First-principles data

Task: estimate the transition-state theory on HSE06-D3(BJ)//r2SCAN+rVV10 result for the reaction O-H* + Ru(EtCp)(dmpd) → O-Ru(EtCp)* + Hdmpd (Ru(EtCp)(dmpd) = (2,4-dimethylpentadienyl)(ethylcyclopentadienyl)ruthenium) at a full inhibitor layer of butylphosphonic acid (bound by BuPO3H2 + OH* → PC4H10O3* + H2O; 0.7 per nm²) on SiOCH model surface of methylated a-SiO₂ (2.8 Si-CH₃/nm², 1.4 OH/nm²) (A = 1.45 nm², P = 10 Pa) (remark: not checked against measurements; from a constrained structure, not a true saddle; one patch of a glass that a learned potential made; the slab may have a lower form; the top may be a constrained point on the way into the layer; with estimated vibrations).
Answer: lg(r_net / s⁻¹) per site, competing pathways excluded, T = 150 °C -17.8, lg(r_net / s⁻¹) per site, competing pathways excluded, T = 250 °C -14.7 and lg(r_net / s⁻¹) per site, competing pathways excluded, T = 350 °C -12.5